Simulation summary

| Compound | Case | Method | Remark | Surface energy (mean of both faces) [J/m2] | Energy relative to the bulk monoclinic (P21/c) phase [meV per cation] |
|---|---|---|---|---|---|
| freestanding (011)-oriented monoclinic HfO2 (P21/c) thin film with a thickness of 8 cation layers | without adsorbed species | one-shot HSE06 on r2SCAN+rVV10 orbitals and geometries | not checked against measurements | 1.61 | 469.5 |